When the reaction Mo(PhEt)(PhEt·H)* + H2 → MoH(PhEt)(PhEt·H)* + H* (with that H on an atom that held the fragment) on amorphous SiO2 with 4.1 OH per nm², carrying the product of O-H* + Mo(PhEt)2 → O-Mo(PhEt)(PhEt·H)* (surface cell area 1.45 nm²) is calculated with r²SCAN+rVV10 (remark: not checked against measurements; a product has no bond to the surface, and might desorb; a structure isn't fully relaxed; one patch of a glass that a learned potential made; other bonds change too; the precursor's own reaction is doubtful; the slab has a lower form), the reaction energy from the separated reactants to the adsorbed products is -0.13 eV.